First-principles data

Crystal & System & Method & Remark & Be segregation energy relative to the film center, negative when favorable [eV per Be] \\
\hline
a free-standing (-111) film of 6 cation layers cut from monoclinic (P21/c) ZrO2 & bare, doped with 1 Be for Zr and 1 O vacancy per 44 Å² cell, dopants in the second cation layer & r²SCAN on r²SCAN+rVV10 geometries & the same calculation in r2SCAN+rVV10 missed its lab check; includes a lasting rearrangement of the host; includes a move of the O vacancy to the surface & -0.631 \\